Calculated properties

Al at the Σ3 (111)[1-10] symmetric tilt grain boundary of bcc Mo, preferred segregation site, areal solute density 1/0.69 nm⁻²; r²SCAN; shortest Al-Mo distance from the solute 2.80 Å; Bader charge of solute Al 0.87 e; Voronoi polyhedral volume of the Al solute atom 18.3 Å^3